First-principles data

We ran r²SCAN on Ag6GaSn (space group P4/mmm) and found that its colour CIELAB (L*) is 91, its colour CIELAB (a*) is 2, its colour CIELAB (b*) is 20 and its colour CIELAB (C*) is 20.
When LiCoGe (space group P4/nmm) is calculated with r²SCAN, the colour CIELAB (L*) is 77, the colour CIELAB (a*) is 1, the colour CIELAB (b*) is 10 and the colour CIELAB (C*) is 10.
We ran r²SCAN on TmMn6Ge6 (space group P6/mmm) and found that its colour CIELAB (L*) is 76, its colour CIELAB (a*) is 4, its colour CIELAB (b*) is 4 and its colour CIELAB (C*) is 6.
When NiSnSe4 (space group C2/m) is calculated with r²SCAN+rVV10, the colour CIELAB (L*) is 72, the colour CIELAB (a*) is 8, the colour CIELAB (b*) is 12 and the colour CIELAB (C*) is 15.
We ran r²SCAN on TaNbZn4 (space group F-43m) and found that its colour CIELAB (L*) is 76, its colour CIELAB (a*) is 1, its colour CIELAB (b*) is 4 and its colour CIELAB (C*) is 4.
We ran r²SCAN+rVV10 on La5SeS4 (space group Immm) and found that its colour CIELAB (L*) is 62, its colour CIELAB (a*) is 31, its colour CIELAB (b*) is 12 and its colour CIELAB (C*) is 33.
We ran r²SCAN on La2CuAu3Ge4 (space group P-4m2) and found that its colour CIELAB (L*) is 78, its colour CIELAB (a*) is 0.00, its colour CIELAB (b*) is 1 and its colour CIELAB (C*) is 1.
We ran r²SCAN on Ca6Bi2ON (space group Fm-3m) and found that its colour CIELAB (L*) is 55, its colour CIELAB (a*) is -3, its colour CIELAB (b*) is -14 and its colour CIELAB (C*) is 15.